Calculated properties

Compound & Space group & Theory & Field gradient Vzz (Cl) [×10²¹ V/m²] & Field gradient's asymmetry (Cl) & Quadrupole coupling size (Cl) [MHz] & Highest NQR line (Cl) [MHz] \\
\hline
trigonal Br$_4$Cl$_3$Nb$_3$Se & P3m1 & r2SCAN+rVV10 & -5.21 & 0.22 & 10.3 & 5.19 \\